First-principles data

At the SCAN+rVV10 level, Rb4TeSeS4 (space group Cm) shows a volume of 31.0 Å³ per atom.
According to r2SCAN, MoRu5Al4 (space group P4/mmm) has a volume of 13.6 Å³ per atom.
At the PBEsol level, MoPt2Al (space group P4/mmm) shows a volume of 14.5 Å³ per atom.
According to PET-OMAD-S (machine-learned potential), Hf2V3Pt (space group R-3m) ([0001] axis strained uniaxially by +0.75%) has a volume of 15.9 Å³ per atom.
At the MACE-MPA-0 (machine-learned potential) level, Ti2MoNi (space group Cmmm) shows a volume of 14.8 Å³ per atom.
At the LDA level, ScAg4Al (space group F-43m) shows a volume of 17.5 Å³ per atom.
According to SevenNet-0 (machine-learned potential), Tl2SiSe3 (space group P-1) (-2.4% (001) biaxial strain) has a volume of 31.8 Å³ per atom.
At the rev-vdW-DF2 level, Ti4AgAl3 (space group Pmmm) shows a volume of 16.2 Å³ per atom.